crystal, symmetry, case, functional, remark, result
LiRh3, "Imm2, #44", -, r2SCAN + spin-orbit coupling + Boltzmann transport, the same calculation in r2SCAN missed its lab check, "ρph along the a axis at 373 K 9.84 μΩ-cm; b-axis phonon-limited resistivity at 373 K 25.3 μΩ-cm; electron-phonon resistivity at 373 K along [001] 16.2 μΩ-cm; phonon-limited electrical resistivity at 373 K, averaged over directions 14.8 μΩ-cm"
α-Al2O3, -, "C_O-C_O pair, charge -1, spin 1/2, about C1 symmetry, nucleus: Al with 5 O at 1.85 to 2.05 Å and 1 C at 1.94 Å, 1.94 Å from the atom with the most spin", HSE06, the isotropic part lacks core polarization, smallest-magnitude principal value of the ²⁷Al hyperfine tensor -16.5 MHz; intermediate-magnitude principal component of A(²⁷Al) -21.9 MHz; largest-magnitude principal value of the ²⁷Al hyperfine tensor -23.3 MHz
additional tungsten atom in the amorphous GeSe matrix, -, mean over cells' lowest sites, HSE06 on r2SCAN geometries, not checked against measurements; a learned potential made the glass; inside a band, (6+/5+) charge transition level above the VBM -0.25 eV; (5+/3+) charge transition level above the VBM -0.10 eV
N on O's site near the interface of amorphous Al2O3 on amorphous InGaZnO4, -, 0.6 Å into the amorphous InGaZnO4 from interface 2, r²SCAN, one site in one model; a metastable level in HSE06; the glass itself may hold the carrier; includes a wider rearrangement of the stack; an unsure charge correction; its depth differs with its charge; the same calculation in HSE06 missed its lab check, "ε(+5/+4) − E_VBM, a-InGaZnO4 0.99 eV"
O3 adsorbed on Ru(0001) precovered with 2.9 CH2CHCH2 per nm², -, 1.02 nm² cell, RPBE//rev-vdW-DF2, "the same calculation in rev-vdW-DF2 missed its lab check on clean surfaces; a stray imaginary mode, so a lower structure may lie near; an adsorbed state may be short-lived; it may split as it lands", adsorption energy (negative values indicate binding) -2.43 eV
monoclinic ZrO2, P21/c, "Ga on Zr's site, net spin 2 μB at charge +1 and 1 μB at charge 0, in a metastable form at charge +1", HISS + one-dimensional multiphonon theory with HSE06 coupling, "the same atoms are lower as another defect; the host also self-traps holes; from an extrapolated curve; near or past the s-wave limit, so it only shows fast capture; such values missed their lab check badly, and real capture can be far faster", "hole capture cross-section σp at 300 K via direct multiphonon emission, defect charge q = 0 before capture 3.5e-14 cm²"
HfSiO4, I41/amd, Re on Hf's site, HSE06, -, 0–0 transition energy for electron capture starting from charge state +1 4.13 eV; Franck–Condon relaxation energy on electron trapping by the +1 charge state 1.80 eV; mean phonon energy Eph for capture of an electron by the +1 charge state 69 meV; lower-bound Huang-Rhys factor for capture of an electron by the defect with charge +1 26.2; classical energy barrier to non-radiative electron capture by the defect in charge state +1 0.75 eV; photoluminescence peak energy for radiative recombination of a conduction-band electron with the defect in charge state +1 2.32 eV
α-cristobalite SiO2(101) surface with 4.9 single silanol groups per nm², -, "P atom (in C4H12N2P; bonded to 2 N, and to O of the surface) of the adsorbed product of the step O-H* + P(NMe2)3 → O-P(NMe2)2* + HNMe2, coverage 0.61 per nm²", HSE06 ΔSCF on r2SCAN+rVV10 geometries, not checked against measurements; the product may have lower forms, core-level P 2p3/2 binding-energy shift (relative to P bonded to 3 N in gaseous P(NMe2)3) 1.43 eV
monoclinic Ga2O3, -, "N_O-Zr_Ga pair, in its lowest form at each charge", r²SCAN, the pair may not be bound; not checked against measurements, "relaxation volume of the defect with charge +2, electron chemical potential at the VBM 10.7 Å3; relaxation volume for q = +2, EF at the CBM 25.2 Å3; linear strain dependence of the formation energy under in-plane biaxial tension on (001), defect charge +2, Fermi level pinned at the valence band edge -341 meV/%; linear coefficient of E_f(ε) for uniaxial stress in the [100] direction, ε > 0 in tension, charge state +2, εF at the VBM -123 meV/%"
tungstenite (WS2), "P63/mmc, #194", "N_S-Ta_W pair, 2H polytype, at the measured lattice, charge -1, Cs symmetry", GGA-PBEsol, -, average distance between the defect N atom and 2 neighboring W atoms 2.004 Å
solid Ti(C4H10Se)2Cl4 (C4H10Se has SMILES CC[Se]CC), -, "molecular crystal, space group P21/c, 4 formula units per primitive cell", PBE0-D4//rev-vdW-DF2, "the same calculation in rev-vdW-DF2 missed its lab check on differences between like compounds; melting and decomposition are ignored; this method overstates metal-organics' vapor pressures, on average over tenfold", log10 of the vapor pressure in Pa at 25 °C -3.0; log10 of the vapor pressure in Pa at 125 °C 2.1; log10 of the vapor pressure in Pa at 175 °C 3.8; log10 of the vapor pressure in Pa at 225 °C 5.1; T_sub(P_vap = 1 Torr) 398 K
"indium gallium oxide (amorphous, 1 In per 2 Ga)", -, "O atom (bonded to 1 In and 2 Ga; 3.27 Å from the defect) at an O vacancy holding two H (charge 0; as two H on metals; the missing O was bonded to 3 Ga; nearest metals Ga at 1.9 Å, Ga at 2.3 Å, Ga at 2.4 Å, Ga at 2.9 Å and Ga at 3.0 Å)", HSE06 on r2SCAN geometries, such values missed their lab check; a learned potential made the glass, C_Q(¹⁷O) -5.19 MHz
W2C, "P-31m, #162", "dissolved Ta, rich limits set by the pure elements or spontaneous vacancies, ignoring other compounds", PBEsol on r2SCAN geometries, the same calculation in r2SCAN missed its lab check, "equilibrium Ea for W-vacancy-assisted diffusion from the ground-state site, W-rich 4.96 eV; activation energy for W-vacancy-mediated diffusion at equilibrium under C-rich conditions, referenced to the most stable site 4.85 eV"
(10-14) FeCl2, -, "reaction Fe* + 2 Cl* + Hhfac(g) → Fe vacancy + FeCl(hfac)(g) + HCl(g) at a top Fe atom (originally bonded to 5 Cl), 1.50 nm² cell", HSE06-D3(BJ)//r2SCAN+rVV10, r2SCAN+rVV10 missed its lab check on which materials etch; includes a rearrangement of the surface; the vacancy's form may be peculiar to r2SCAN+rVV10, ΔE_overall per atom removed 3.29 eV
gas-phase dissociation MoCp(NO) → MoCp + NO, -, -, CCSD(T)//ωB97X-D3(BJ), not checked against measurements; a large triples correction; a ground state's spin is unsure, bond dissociation energy D_0 3.57 eV
initially clean m-WO3(001) with an adsorbed HCl density of 3.7 × 10¹⁴ cm⁻², -, 1.08 nm² cell, rev-vdW-DF2//r2SCAN+rVV10, -, "vacuum level offset between the modified and unmodified surfaces (modified minus unmodified), referenced to the bulk-like region of the slab 0.41 eV"
a shorted capacitor of polar (Pca21) Hf0.5Zr0.5O2 (111) between Ir(111) electrodes, -, "6 cation planes thick, ordered alloy, fcc Ir strained to fit the film, abrupt single-domain model, polarization counted from cubic fluorite, with 1 O added for each outermost cation at its top interface, polarized away from the top interface", TASK on r2SCAN+rVV10 geometries, not checked against measurements, out-of-plane electric field Ez inside the film (negative if antiparallel to P) -7.6 MV/cm
Cl adsorbed at the Ni termination of δ-Ni2Si(100) (b < a < c axis convention) in the presence of 5.7 pre-adsorbed I per nm², -, 1.05 nm² cell, rev-vdW-DF2, -, shortest Cl–Si bond length between adsorbate and surface 2.26 Å; shortest Cl–Ni bond length between adsorbate and surface 2.28 Å
GaAs, F-43m, "Si on Ga's site at the As core of the Lomer edge dislocation, Burgers vector 1/2⟨110⟩, line along ⟨110⟩, glide plane (001), core structure: 5/7 ring, one defect per 16.0 Å of line", dielectric-dependent r2SCAN hybrid on r2SCAN geometries, "the same calculation in r2SCAN missed its lab check in Si; includes the potential of a charged line, which depends on the cell; the crystal between the cell's cores is strongly sheared", binding energy to the dislocation in charge state +1 (positive = attractive) 0.22 eV
elementary step Al(CH3CH(CH2)CH3)2(Me-amd)* → Al(CH3CH(CH2)CH3)2* + Me-amd* on the mixed Al/Ru termination of RuAl(110), -, "Me-amd: N,N'-dimethylacetamidinate", harmonic transition-state theory on r2SCAN+rVV10//rev-vdW-DF2, the same calculation in rev-vdW-DF2 missed its lab check on barriers; the slab's lower magnetic state isn't used, "lg(k_fwd/s⁻¹) at 200 °C 7.2; lg(k_fwd/s⁻¹) at 300 °C 8.4; lg(k_fwd/s⁻¹) at 400 °C 9.3; log10(k_rev/s⁻¹) at 300 °C, per site at unit coverages 7.7; log10 of the reactive sticking coefficient at 300 °C 0.0"
the gas-phase oxidative addition Pt(CH2CHCH2)2 + SiHCl3 → PtH(CH2CHCH2)2(SiCl3), -, -, PBE0-D3(BJ)//ωB97X-D3(BJ), the same calculation in ωB97M-V missed its lab check on transition metals' reaction enthalpies, enthalpy of reaction at 298 K -50.3 kJ mol⁻¹
low-density a-InGaZnO4 (ρ = 4.75 g/cm³), -, "O atom (bonded to 3 In and 1 Ga; 3.37 Å from the defect) at an O vacancy with one H 3.0 Å away (charge -1; as H on metal; the missing O was bonded to 2 In and 1 Zn; the metals nearest to the vacant site are In at 1.4 Å, In at 2.4 Å, Zn at 2.6 Å, Ga at 3.1 Å and In at 3.7 Å)", LAK on r2SCAN geometries, "such values missed their lab check; a learned potential made the glass; metals trap two of the electrons, and in HSE06 such forms are almost never as stable as charge +1", C_Q(¹⁷O) 2.42 MHz
MoC, P-6m2, "F migration by the interstitial mechanism, on the way F takes a site of C and pushes that atom out", RPBE on rescaled r2SCAN geometries, not checked against measurements, classical energy barrier to three-dimensional migration (no ZPE) 2.41 eV; migration energy Em for three-dimensional diffusion including r2SCAN ZPE 2.41 eV
tetragonal perovskite BaTiO3, -, Pd_Ba, r²SCAN, the perfect host is probably unstable at 0 K; the spin is unsure, "number of singly occupied orbitals in the +2 charge state 0.0; number of singly occupied orbitals in the +1 charge state 1; number of singly occupied orbitals in the 0 charge state 0.0; number of singly occupied orbitals in the -1 charge state 1; number of singly occupied orbitals in the -2 charge state 0.0; on-site magnetic moment of Pd in the +1 charge state, integrated over the PAW sphere 0.54 μ_B"
"N2 adsorbed on aminated monoclinic HfO2(001), with 3.8 bridging NH2 and 3.8 bridging OH per nm²", -, "coverage 0.95 per nm², intact", ωB97M-V//r2SCAN+rVV10, "not checked against measurements; the surface is metastable, as it has a lower form", E_ads (negative for stable adsorption) -0.23 eV
the gas-phase oxidative addition Ir(hfac)(CO)2 + H2O → IrH(hfac)(OH)(CO)2, -, hfac: hexafluoroacetylacetonate, ωB97M-V//ωB97X-D3(BJ), this method missed its lab check on activation energies, activation enthalpy at 298 K relative to the separated reactants on the singlet surface 156.2 kJ mol⁻¹
bare Mo(110), -, "band of the wag of CH2 bonded to C and Ru (the higher in wavenumber of 2 such; one mode per cell) at the reacting site after the step Ru(dmbd)(CO)3 → Ru(dmbd)(CO)2* + CO* (dmbd = 2,3-dimethylbutadiene), 1.1 nm² cell", r2SCAN+rVV10, not checked against measurements; the product may have lower forms, infrared band strength per cell for out-of-plane polarisation 0.2 km/mol
"gallium zinc oxide (amorphous, 1 Ga per 2 Zn)", -, "O atom (neighbours Zn at 1.90 Å (which has 4 O), Ga at 1.97 Å (5 O), Zn at 2.02 Å (4 O), Zn at 2.24 Å (4 O)), defect-free, quenched sample 2, 1 eV broadening, energy scale calibrated to ZnO's measured peak", r2SCAN with a full core hole, such values missed their lab check; a learned potential made the glass, leading-edge position of the O K-edge XAS at σ_abs = 0.25 Mb 532.23 eV; center of gravity of the O K-edge absorption from 528 to 548 eV 538.43 eV; O K-edge XANES peak energy (peak 1 of 4) 533.9 eV; hν at the 2nd of 4 O K-edge absorption maxima 537.8 eV; position of the 3rd of 4 oxygen K-edge X-ray absorption peaks 541.8 eV; O K-edge XANES peak energy (peak 4 of 4) 545.9 eV
reaction Al(CH3CH(CH2)CH3)I* → Al(CH3CH(CH2)CH3)* + I* on Al/Cu-terminated θ-CuAl2(101), -, -, rev-vdW-DF2, -, "Al-I separation at the saddle point for the dissociating bond 3.24 Å; abs(ν_imag) at the TS, rigid slab 33 cm⁻¹; net atomic Bader charges summed over the adsorbate in the transition state 0.06 e; ZPE correction to the forward barrier 0.00 eV"
bare Rh(111) surface, -, "C atom (in C2H6N; bonded to 3 H and N; one of 2 alike) of the adsorbed product of the step SiMe3* → SiMe2* + Me* (earlier: SiMe3(NMe2) dissociates at its bond to NMe2), coverage 1.01 per nm²", RPBE ΔSCF on r2SCAN+rVV10 geometries, not checked against measurements; the product may have lower forms, "core-level C 1s binding-energy shift (relative to C bonded to 3 H and N in gaseous SiMe3(NMe2), after adding the adsorbate-free surface's work function) -1.08 eV"
"Sn-O bond cleavage of the Sn(OH)3-OGa(OH)2(H2O) cluster for an oxide of In, Ga, Zn or Sn such as IGZO or ITO, by H3PO4 in aqueous solution", -, "3 further explicit waters, etchant at 1 mol/L, a path on which the metal first binds the new group", LC-ωPBE-D3(BJ)/SMD//B3LYP-D4, "this method missed its lab check; the change with temperature is unreliable; a lower path may exist; the metal has fewer neighbors than in many solids, so may react far more easily than its film; the metal may hold too few waters; ωB97M-V's barriers on metals are below measured ones; forms with a further bridge, which can be much lower, were left out", log10 of the Eyring rate constant per bond (s⁻¹) at 80 °C and 1 M etchant 2.7; log10 of the Eyring rate constant per bond (s⁻¹) at 160 °C and 1 M etchant 4.4
4H-SiC, "P63mc, #186", "Ga_Si-V_C pair, 4H polytype, charge 0, spin 1/2, on the hexagonal site of Si and the quasi-cubic site of C, about Cs symmetry, nucleus: Si with 3 C at 1.87 to 1.91 Å, 3.19 Å from the atom with the most spin, mean of 2 alike", r2SCAN on HSE06 geometries, the isotropic part lacks core polarization, isotropic part of the ²⁹Si hyperfine tensor -103 MHz; ²⁹Si dipolar hyperfine coupling T (A∥ = a_iso + 2T) -9.99 MHz